MS2 run on Ta₃V₃SiGe₂ in P6̄2m (remark: doubtful: it includes the strain energy of another functional's geometry) finished: energy of mixing from TaVGe and TaVSi in the P-62m structure = -13.37 meV/atom